First-principles data

Calculations on K3Pb2F11 (space group I4/m) with hybrid DFT (HSE06) yield a computed direct band gap of 5.03 eV.
With DFT (r2SCAN), we obtain for CaCuN (space group P4/mmm) a magnetic moment of 0.00 μB per atom.
With DFT (r2SCAN), we obtain for Gd₂Os₂I (space group P6̄m2) (remark: the magnetic order is undecided) a magnetic moment of 3.02 μB per atom.
With HSE (33% exact exchange) defect energies in mass action, we obtain for GaAs–25% GaP solid solution with 10^19.3 cm⁻³ Zn doping, grown at 1000 °C (anion share 0.6) a log10 of the free hole concentration p in cm⁻³ of 19.15, a log10 dopant solubility [cm^-3] of 20.19 and a supersaturation (μ − μ_sat) of -0.437 eV.
Calculations on Li₂SiO₃ (lithium metasilicate) (space group Cmc2₁) with DD-r2SCANH yield a DD-r2SCANH minimum direct gap minus fundamental gap of 0.35 eV.
Calculations on PbTh₃Si₄O₁₆ (space group P1) with r2SCAN+rVV10 yield an atomic volume of 12.1 Å^3/atom.
Calculations on the (001) surface of TiCd (space group P4/nmm) with DFT (PBE) yield an E_surf of 0.83 J/m².
With PBEsol, we obtain for Si: the Si(001) surface with 1 Sb, 1 Si and 3 H added, structure a7790f an energy relative to the initial configuration of -0.37 eV.